First-principles data

At the r²SCAN+D3(BJ)-ATM level, CsKNb2O6 (R3m) shows a mean electron mass of 1.37 m_e.

According to DFT (PBEsol), CaMg3O2S2 (#5) has a mean electron mass of 0.28 m_e.

According to HLE16, AlPSeS2 (#12) has a mean electron mass of 0.44 m_e.

According to MS-PBEl, NaTaOCl4 (C2) has a mean electron mass of 1.34 m_e.

According to vdW-DF-C09, Na2BaSiTe4 (#121) has a mean electron mass of 0.35 m_e.

At the HSE06 hybrid DFT level, KCsLiVTe4 (#82) shows a mean electron mass of 1.53 m_e.

According to r2SCAN meta-GGA, ordered Sc0.8Ga0.2N (#12) has a mean electron mass of 0.33 m_e.

According to AM05, GeTiN2O (#107) has a mean electron mass of 0.25 m_e.

According to DFT (PBEsol), In2BP3 (#119) (remark: doubtful: the gap is so narrow that the bands may be inverted) has a mean electron mass of 0.25 m_e.

At the DFT-LDA level, KTaF6 (#225) (remark: doubtful) shows a mean electron mass of 5.64 m_e.

At the r2SCAN meta-GGA level, LiYS2 (#164) shows a mean electron mass of 0.61 m_e.

At the TM level, BaAg2SiSe4 (#23) shows a mean electron mass of 0.20 m_e.

According to r²SCAN+D3(BJ), Al4GeHfO10 (#38) has a mean electron mass of 0.53 m_e.

According to r²SCAN+D3(BJ)-ATM, CsRb2MgI5 (Immm) (remark: doubtful) has a mean electron mass of 0.44 m_e.

According to AM05, Li3Ti3Ir3Sn2Si (#44) (remark: doubtful) has a mean electron mass of 0.89 m_e.

At the rVV10 level, MgGe2I6 (#12) shows a mean electron mass of 0.40 m_e.